| Formula | System | Functional | Remark | Result |
|---|---|---|---|---|
| polar o-phase (Pca21) HfO2 (101) film with 8 layers of metal ions and vacuum on both sides | polar axis c, at +1.5% biaxial strain, with 1 × (OH⁻ added on the positive face and H⁺ added on the negative face) per 37 Å² cell | r²SCAN+rVV10 | not checked against measurements; sensitive to the arrangement of H | difference in vacuum energy level, positively poled face minus negatively poled face 1.63 eV; ionisation potential shift relative to the clean slab (measured from the bulk valence band maximum, averaged over the two faces) 0.06 eV |
| polar o-phase (Pca21) ZrO2 (111) film with 5 layers of metal ions and vacuum on both sides | polar axis c, with 3 NH3 taken up on each face per 46 Å² cell | r²SCAN on r²SCAN+rVV10 geometries | not checked against measurements; sensitive to the arrangement of H | difference in vacuum energy level, positively poled face minus negatively poled face -1.32 eV |